r2SCAN gives a Hf2Ru5Ga2(11-20) slab [P3m1] (remark: on (11−20), next to Hf and Ru) a dissociation barrier of adsorbed N2 (r2SCAN) of 1.11 eV and an ETS(N2 dissociation, r²SCAN) of 0.08 eV.